Simulation summary

Zr8CoNi2 (I4/mmm) by DFT-r2SCAN → formation enthalpy -0.1 eV per atom
GeHf (Fm-3m) by DFT-r2SCAN → formation enthalpy -0.7 eV per atom
In4La2PtRh (Amm2) by DFT-r2SCAN → formation enthalpy -0.8 eV per atom
BaIrO5Zn (C2/c) by DFT-r2SCAN → formation enthalpy -1.6 eV per atom
AlNiRuY2 (Imm2) by DFT-r2SCAN → formation enthalpy -0.5 eV per atom
Mn2Pd9Zn (P4/mmm) by DFT-r2SCAN → formation enthalpy -0.3 eV per atom
NpOBr (R-3m) by r²SCAN+rVV10 → formation enthalpy -2.9 eV per atom
InO4V (C2/m) by DFT-r2SCAN → formation enthalpy -2.2 eV per atom
In2O6PbRb2 (C2/m) by DFT-r2SCAN → formation enthalpy -1.6 eV per atom
Na3TiP3O9N (P1) by r²SCAN+U → formation enthalpy -2.5 eV per atom
LiO8PbRu2 (C2/m) by DFT-r2SCAN → formation enthalpy -1.1 eV per atom
GeO12Te3Tl2 (R-3m) by DFT-r2SCAN → formation enthalpy -1.2 eV per atom
Ba3GdS6Ti (R-3c) by r²SCAN+rVV10 → formation enthalpy -2.3 eV per atom
Ca10FGe6 (I-42m) by DFT-r2SCAN → formation enthalpy -1.0 eV per atom
Ag2MnSe4Si (Pmn2_1) by r²SCAN+rVV10 → formation enthalpy -0.5 eV per atom
LaN2Ta (R-3m) by DFT-r2SCAN → formation enthalpy -1.4 eV per atom